DFT results

trigonal In3Pd2Y3 (P31m), neutral Y on the In site, 24-site supercell, all Δμ = 0 relative to the elemental phases | r2SCAN meta-GGA | formation energy 0.85 eV